Computed values

DFT-PBEsol run on Ag9In5 [P3m1], Cd substituting for In (site 4 of 5), 20% Cd finished: density of states within about 0.4 eV of the Fermi level = 0.316 states/eV per atom
AM05 run on Ti3WMo2B4 [Amm2], neutral Mo-on-Ti antisite (12-fold site), 30-atom cell finished: density of states within about 0.4 eV of the Fermi level = 0.356 states/eV per atom
DFT-r2SCAN run on hexagonal Zr₃CN₂ [P6̄m2], oxygen incorporated on the carbon sublattice (O(C)), 1 out of 6 finished: density of states within about 0.4 eV of the Fermi level = 0.261 states/eV per atom
DFT-PBEsol run on rhombohedral TiNb₂AlC₃ [R3m], vanadium incorporated on the niobium sublattice (6-fold site), 1 out of 8 finished: density of states within about 0.4 eV of the Fermi level = 0.437 states/eV per atom
DFT (LDA) run on cubic Co₃Al₃Si₄ [Im3̄m], zinc incorporated on the aluminum sublattice (Zn(Al)), 1 out of 12 finished: density of states within about 0.4 eV of the Fermi level = 0.293 states/eV per atom
HISS run on tetragonal BaAuZn₂Ga [I4mm], europium incorporated on the barium sublattice (Eu(Ba)), 1 out of 5 finished: density of states within about 0.4 eV of the Fermi level = 0.375 states/eV per atom, spin polarisation near the Fermi level = 0.48 %, net spin moment of the cell = 7.543 μB, largest spin moment on one atom = 7.024 μB
r2SCAN+D3(BJ) run on TaSe2 [P-6m2] finished: density of states within about 0.4 eV of the Fermi level = 0.634 states/eV per atom
r2SCAN+SOC run on hexagonal NbNi₂Al [P6₃/mmc], cadmium incorporated on the aluminum sublattice (Cd(Al)), 1 out of 8 (remark: doubtful: the average over energy may be far from the value at the Fermi level itself, and can even change the other way) finished: density of states within about 0.4 eV of the Fermi level = 0.537 states/eV per atom
r2SCAN+rVV10+SOC run on tetragonal Pd₅AuCu₂ [I4/mmm], neutral interstitial nitrogen atom (Nᵢ), simulation box of 32 atoms finished: density of states within about 0.4 eV of the Fermi level = 0.769 states/eV per atom
OFR2 run on C49 zirconium disilicide, scandium incorporated on the zirconium sublattice (Sc(Zr)), 25% Sc doping (remark: doubtful: the average over energy may be far from the value at the Fermi level itself, and can even change the other way) finished: density of states within about 0.4 eV of the Fermi level = 0.202 states/eV per atom
OFR2 run on tetragonal ordered W₂.₅Mo₀.₅Al [P4̄m2] finished: density of states within about 0.4 eV of the Fermi level = 0.408 states/eV per atom
AM05 run on rhombohedral MnFe₂Pd₃Ni₃ [R32] finished: density of states within about 0.4 eV of the Fermi level = 0.857 states/eV per atom, spin polarisation near the Fermi level = -40.64 %, largest spin moment on one atom = 3.557 μB
DFT-HSE06 run on Pt2NiAgCu8 [P2/m] finished: density of states within about 0.4 eV of the Fermi level = 0.279 states/eV per atom
DFT-HSE06 run on Ba3MgAg2 [P4/mmm], Pt substituting for Ag, 1 in 8 finished: density of states within about 0.4 eV of the Fermi level = 0.779 states/eV per atom
v2-sregTM run on tetragonal MoRh₄Pt₄ [I4/mmm] finished: density of states within about 0.4 eV of the Fermi level = 0.977 states/eV per atom
OFR2 run on monoclinic TaWMo₂Se₈ [Cm], neutral molybdenum-on-selenium antisite defect (Mo(Se)) (site 8 of 8), simulation box of 24 atoms finished: density of states within about 0.4 eV of the Fermi level = 0.122 states/eV per atom
DFT-PBEsol run on hexagonal Ti₄AuGaC₂ [P6̄m2], neutral carbon monovacancy (V(C)), simulation box of 32 atoms (remark: doubtful: the average over energy may be far from the value at the Fermi level itself, and can even change the other way) finished: density of states within about 0.4 eV of the Fermi level = 0.644 states/eV per atom
rVV10 run on ZrSn2SSe5 [Cm], N substituting for S, 25% N finished: density of states within about 0.4 eV of the Fermi level = 0.409 states/eV per atom
AM05 run on Sr2Cu4InGe3 [P-4m2] finished: density of states within about 0.4 eV of the Fermi level = 0.438 states/eV per atom
DFT-PBEsol run on Ga7AlN6P2 [Cm] finished: density of states within about 0.4 eV of the Fermi level = 0.035 states/eV per atom
HSE03 run on rhombohedral Ta₂Nb₂V₃C₇ [R3̄m] finished: density of states within about 0.4 eV of the Fermi level = 0.372 states/eV per atom
vdW-DF-C09 run on orthorhombic Ti₃InN [Cmmm] finished: density of states within about 0.4 eV of the Fermi level = 0.673 states/eV per atom
rev-vdW-DF2 run on tetragonal Ta₂Se [P4/nmm], silver incorporated on the tantalum sublattice (Ag(Ta)) (13-fold site), 1 out of 16 finished: density of states within about 0.4 eV of the Fermi level = 0.488 states/eV per atom
DFT-r2SCAN run on Nb2FeB2 [P4/mbm], neutral Fe-on-Nb antisite, 30-atom cell finished: density of states within about 0.4 eV of the Fermi level = 0.387 states/eV per atom, spin polarisation near the Fermi level = 9.45 %, net spin moment of the cell = 15.13 μB, largest spin moment on one atom = 2.817 μB